Calculated properties

When Zn$_{4}$Ag$_{8}$Ca (C2/m) is calculated with optPBE-vdW, the DOS near E$_{F}$ (about ±0.4 eV) is 0.342 states/eV per atom.

When Zr substituting for Y in YPdGe2 (P21/m) (1 in 8) is calculated with N12, the DOS near E$_{F}$ (about ±0.4 eV) is 0.384 states/eV per atom.

We ran r²SCAN+rVV10 on the neutral $\mathrm{Au_{In}}$ defect (10-fold site) in In$_{7}$Ag$_{4}$Au (Amm2) (periodic cell with 24 atoms) and found that its DOS near E$_{F}$ (about ±0.4 eV) is 0.353 states/eV per atom.

We ran r²SCAN on the $\mathrm{Se_{Cd}}$ defect in monteponite (CdO) (substituted fraction x = 1/16) and found that its DOS near E$_{F}$ (about ±0.4 eV) is 0.066 states/eV per atom.

We ran GGA-PBEsol on the $\mathrm{P_{S}}$ defect (next to 2 Nb and 1 W) in a sheet of SnWNbS$_{6}$ (substituted fraction x = 1/30) and found that its DOS near E$_{F}$ (about ±0.4 eV) is 0.349 states/eV per atom.

We ran HISS on Pt$_{14}$RhW (P4/mmm) and found that its DOS near E$_{F}$ (about ±0.4 eV) is 0.762 states/eV per atom.

We ran r²SCAN on Pt substituting for Rh (next to 6 Lu and 3 Sn) in LuRhSn (P31m) (1 in 9) and found that its DOS near E$_{F}$ (about ±0.4 eV) is 0.476 states/eV per atom.

We ran r²SCAN on the $\mathrm{Co_{Mo}}$ defect in gamma-MoC (P$\bar{6}$m2) (substituted fraction x = 1/18) and found that its DOS near E$_{F}$ (about ±0.4 eV) is 0.268 states/eV per atom.

We ran GGA-PBEsol on Hf2Ti4PdSb (Pm) and found that its DOS near E$_{F}$ (about ±0.4 eV) is 1.085 states/eV per atom, its Hill shear modulus is 60.58 GPa, its Hill-averaged Young's modulus is 157.7 GPa, its ω$_{max}$(Γ) of the simulation cell is 309.9 cm^-1, its ΔH$_{mix}$ relative to Ti$_{6}$PdSb (Pm$\bar{3}$) and Hf$_{6}$PdSb (Pm$\bar{3}$) is 19.58 meV/atom and its Hill-averaged Poisson ratio is 0.302.

We ran r²SCAN on Al$_{2}$MnV (P4/mmm) and found that its DOS near E$_{F}$ (about ±0.4 eV) is 0.572 states/eV per atom, its spin polarization near the Fermi level is -20.68 % and its highest spin magnetic moment among all atomic sites is 3.166 μ_B.

When NbRh3 (Pm-3m) is calculated with DFT-LDA, the DOS near E$_{F}$ (about ±0.4 eV) is 0.596 states/eV per atom.

When In substituting for Ag in AgCu6 (I4/mmm) (1 in 5) is calculated with DFT-LDA, the DOS near E$_{F}$ (about ±0.4 eV) is 0.287 states/eV per atom.